Simulation summary

rhombohedral LaAlO3, substitutional Hf on the Al site complexed with substitutional N on the O site (HfAl–NO) / hybrid DFT (HSE06) / metastable E(+3/+2) - E_VBM: 0.95 eV / metastable E_CBM - E(+3/+2): 4.51 eV / metastable E(+2/+1) - E_VBM: 1.43 eV / metastable E_CBM - E(+2/+1): 4.03 eV / metastable E(+1/0) - E_VBM: 1.36 eV / metastable E_CBM - E(+1/0): 4.11 eV
θ-Al2O3 in #12, substitutional Hf on the Al site complexed with a vacant O site (HfAl–VO) / DFT (r2SCAN) (remark: Hf_Al–v_O(+3) is lower with its parts further apart; Hf_Al–v_O(+2) is lower with its parts further apart) / metastable E(+3/+2) - E_VBM: 2.02 eV